TiVAl4B12 [P6mm] was studied in r2SCAN with the coupling to phonons, where its electronic heat capacity coefficient γ$_{el}$ (r2SCAN functional) equals 15.22 mJ/(mol K²).
Within r2SCAN with the coupling to phonons, hexagonal Rh$_{6}$Sn$_{5}$Bi [P-6, No. 174] is found to have an electronic heat capacity coefficient γ$_{el}$ (r2SCAN functional) of 11.16 mJ/(mol K²).
Within r2SCAN with the coupling to phonons, rhombohedral Dy$_{2}$Ir$_{3}$Al [R-3m, No. 166] is found to have an electronic heat capacity coefficient γ$_{el}$ (r2SCAN functional) of 8.15 mJ/(mol K²).
rhombohedral Sc$_{2}$Mg$_{3}$Ti$_{2}$B$_{12}$N [R3m, No. 160] was studied in r2SCAN with the coupling to phonons, where its electronic heat capacity coefficient γ$_{el}$ (r2SCAN functional) equals 10.78 mJ/(mol K²).
rhombohedral BiPd$_{4}$Te$_{7}$ [R3, No. 146] was studied in r2SCAN with the coupling to phonons, where its electronic heat capacity coefficient γ$_{el}$ (r2SCAN functional) equals 27.71 mJ/(mol K²).
Within r2SCAN with the coupling to phonons, HfTiPt6 [P63/mmc] is found to have an electronic heat capacity coefficient γ$_{el}$ (r2SCAN functional) of 2.09 mJ/(mol K²).
Within r2SCAN with the coupling to phonons, orthorhombic RaHg [Cmcm, No. 63] is found to have an electronic heat capacity coefficient γ$_{el}$ (r2SCAN functional) of 5.27 mJ/(mol K²).
hexagonal Ac$_{3}$Os [P6$_{3}$22, No. 182] was studied in r2SCAN with the coupling to phonons, where its electronic heat capacity coefficient γ$_{el}$ (r2SCAN functional) equals 11.80 mJ/(mol K²).
Within r2SCAN with the coupling to phonons, rhombohedral HfTiN$_{2}$ [R-3m, No. 166] is found to have an electronic heat capacity coefficient γ$_{el}$ (r2SCAN functional) of 6.57 mJ/(mol K²).
orthorhombic Ba$_{6}$IrAu [Fdd2, No. 43] was studied in r2SCAN with the coupling to phonons, where its electronic heat capacity coefficient γ$_{el}$ (r2SCAN functional) equals 13.37 mJ/(mol K²).
Within r2SCAN with the coupling to phonons, Zr6N5 [C2/m] is found to have an electronic heat capacity coefficient γ$_{el}$ (r2SCAN functional) of 17.72 mJ/(mol K²).
rhombohedral Tm$_{4}$S$_{3}$ [R-3m, No. 166] was studied in r2SCAN with the coupling to phonons, where its electronic heat capacity coefficient γ$_{el}$ (r2SCAN functional) equals 8.61 mJ/(mol K²).